Crystal; Space group; System; Method; Electronic density of states near the Fermi level (within about 0.2 eV) [states/eV per atom]; Average band velocity magnitude at EF [10⁵ m/s]; Energy difference ΔE with respect to the unstrained lattice [meV/atom]; Uniaxial tensile stress (negative in compression) [GPa]
Ta2CN; P-6m2; +2.4% uniaxial strain parallel to [0001]; optB88-vdW; 0.536; 3.770; 15.03; 17.47